First-principles data

formula, space group, method, remark, mixing enthalpy with respect to P21/c ZrS2 and P21/c ZrSe2 [meV per atom]
Zr4Se5S3, P1, rev-vdW-DF2, doubtful: it includes the strain energy of another functional's geometry, 15.41